Simulation summary

We ran DFT (PBEsol) on RuPdAs in F-43m and found that its lowest Γ-point phonon frequency excluding acoustic modes (imaginary reported as negative) is 212.1 cm⁻¹.